Calculations on trigonal GdAl₂Ge₂ (space group P3̄m1) with DFT (PBE) yield a formation energy from the elements of -0.43 eV/atom.

Calculations on monoclinic CsGeBr₂Cl (space group Cm) (gap: HSE06, wavelength: 589, thickness: 500) with r2SCAN with independent particles and HSE06's gap, where absorption reaches 1 per μm yield an optical absorption edge taken at α = 1 μm⁻¹ of 1.76 eV.